Computed values

With N12, we obtain for tetragonal MgNaSb [P4/nmm, #129] a calculated largest energy gap near the Fermi level of 0.646 eV and a calculated electronic gap between occupied and empty levels of 0.646 eV.